VTaO4 (No. 109) | r2SCAN+rVV10 | E_f -2.99 eV atom⁻¹
TiSi15C16 (No. 217) | DFT-r2SCAN | E_f -0.27 eV atom⁻¹
Nb4C5 (No. 6), no spin | DFT-r2SCAN | E_f -0.29 eV atom⁻¹
ScLaSi2B2O10 (No. 7) | DFT-HSE06 | E_f -3.05 eV atom⁻¹
Ga29Ho15Sb (No. 8) | DFT-HSE06 | E_f -0.71 eV atom⁻¹
NdTaO4 (neodymium tantalate) (No. 13) | DFT-r2SCAN | E_f -3.50 eV atom⁻¹
MgSr20Ba6O26 (No. 8) | DFT-r2SCAN | E_f -2.82 eV atom⁻¹
CuLiO2 (No. 15) | r2SCAN+U | E_f -1.24 eV atom⁻¹